Computed values

[r²SCAN] interstitial O in amorphous InGaZnO4 (cooling rate of 3 × 10¹² K/s), charge -1, with O bonded to Zn at 2.01 Å, Ga at 2.02 Å, Ga at 2.15 Å, Zn at 2.17 Å (remark: a learned potential made the glass): net atomic charge of that O from Bader analysis = -1.16 e